Calculated properties

[HSE06] rhombohedral Bi2Se3 in R-3m, interstitial Ta (remark: this charge state isn't settled): nearest-neighbor Ta-Se distance (charge state +5) = 2.58 angstrom, nearest-neighbor Ta-Se distance (charge state +4) = 2.59 angstrom, nearest-neighbor Ta-Se distance (charge state +3) = 2.62 angstrom